- HfSSe in P2$_1$/m, two-dimensional structure, 3 layers: optB88-vdW calculated E$_g$ (direct) 0.862 eV
- TiZrNTe$_2$, vanadium-for-Zr substitution in a sheet, 1 in 7: r2SCAN+D3(BJ) (remark: doubtful) work function Φ 4.47 eV
- alpha-cristobalite germanium dioxide(001) slab, 7.2 Å film: rSCAN ionization energy 8.38 eV
- Ge$_3$As$_4$ in P31c, neutral As on the Ge site (site 2 of 2), 28-atom cell: PBE calculated gap between the highest occupied and lowest unoccupied levels 0.000 eV
- D022 vanadium trialuminide in I4/mmm, Si-for-Al substitution (site 2 of 2), 1 in 27: PBE density of electronic states g(E) within roughly 0.4 eV on either side of the Fermi level 0.307 states/eV per atom
- ordered GeS$_{0.5}$Te$_{0.5}$(010) slab in Cm, 4.0 Å film: PBE ionization energy 4.99 eV
- ScInO3 in R32: TPSS directionally averaged hole effective mass (harmonic mean) 1.418 m_0
- SnSb2Te4 in R-3m: rev-vdW-DF2 lattice constant a 4.363 Å, cell parameter along the c axis 41.55 Å, mass density 6.346 g cm⁻³, mean nearest-neighbor separation 3.076 Å, average layer-to-layer distance 13.85 Å [expt.: a = 4.298, c = 41.57 Å (trigonal), density = 6.493 g/cm³ (trigonal, calculated from lattice parameters)]